Calculated properties

formula	method	height of Rh above the clean surface's top atoms [Å]	displacement of Rh from the lattice site [Å]	distance from Rh to the nearest Si [Å]	distance from Rh to the nearest Nb [Å]	Bader charge of Rh [e]	largest displacement of a host atom [Å]
one Rh atom replacing one Si atom 0.4 Å under the Si-terminated (101̄2) face of NbSi₂	rev-vdW-DF2	-0.23	0.28	2.47	2.67	-0.77	0.56